{"compound": "MgB2O4", "space_group": "P21", "method": "r²SCAN", "net magnetic moment [μB/atom]": 0.00}
{"compound": "Na2UF6", "space_group": "P-3", "method": "r2SCAN+U", "remark": "the magnetic order is undecided", "net magnetic moment [μB/atom]": 0.00}
{"compound": "pilsenite (Bi4Te3)", "space_group": "R-3m", "method": "optB86b-vdW", "net magnetic moment [μB/atom]": 0.00}
{"compound": "pyrochlore Bi2Ti2O7", "method": "r2SCAN+rVV10", "net magnetic moment [μB/atom]": 0.00}
{"compound": "Ba2LaAs2Br", "space_group": "P-3m1", "method": "HSE06", "net magnetic moment [μB/atom]": 0.00}
{"compound": "Ga2AlO4", "space_group": "C2/m", "method": "r²SCAN", "net magnetic moment [μB/atom]": 0.00}
{"compound": "Ba2HgTeO6", "space_group": "Fm-3m", "method": "r²SCAN", "net magnetic moment [μB/atom]": 0.00}
{"compound": "Hf2BeB", "space_group": "Amm2", "method": "r²SCAN", "remark": "the magnetic order is undecided", "net magnetic moment [μB/atom]": 0.08}
{"compound": "Mg3CdSb4", "space_group": "P21", "method": "r2SCAN+rVV10", "net magnetic moment [μB/atom]": 0.00}
{"compound": "Ga3GeTe2", "space_group": "R3m", "method": "r2SCAN+rVV10", "net magnetic moment [μB/atom]": 0.00}
{"compound": "LiCuFeSnS4", "space_group": "Pc", "method": "r²SCAN", "net magnetic moment [μB/atom]": 0.00}
{"compound": "K2Na2BeP2", "space_group": "R-3m", "method": "r²SCAN", "net magnetic moment [μB/atom]": 0.00}
{"compound": "Fe2ZnGa5", "space_group": "P42/m", "method": "r²SCAN", "net magnetic moment [μB/atom]": 0.00}
{"compound": "BiInSnGeTe6", "space_group": "P-3", "method": "r2SCAN+rVV10", "net magnetic moment [μB/atom]": 0.00}
{"compound": "ZrI2", "space_group": "R-3m", "method": "r2SCAN+rVV10", "net magnetic moment [μB/atom]": 0.00}
{"compound": "MgAl2BiSbTe", "space_group": "P3m1", "method": "r2SCAN+rVV10", "net magnetic moment [μB/atom]": 0.00}